Calculated properties

1. Zn5SeS4 in I-4m2, temperature: 1200: PET-MAD, by classical dynamics at 300 K linear thermal expansivity at 300 K by molecular dynamics using a universal machine-learned force field 9.2 10⁻⁶/K
2. chalcopyrite lithium gallium telluride, temperature: 800: PET-MAD, by classical dynamics at 300 K linear thermal expansivity at 300 K by molecular dynamics using a universal machine-learned force field 15.6 10⁻⁶/K